Calculated properties

Task: estimate the DFT-HSE06 result for the Ir_i defect in diamond cubic Si (charge 0, spin 1/2, about Cs symmetry, nucleus: Si with 1 Ir at 2.33 Å and 4 Si at 2.33 to 2.60 Å, with the most spin) (remark: the isotropic part lacks core polarization).
Answer: eigenvalue of A(²⁹Si) closest to zero -0.45 MHz, intermediate-magnitude principal value of the ²⁹Si hyperfine tensor 0.53 MHz and ²⁹Si principal hyperfine coupling constant of largest magnitude -73.0 MHz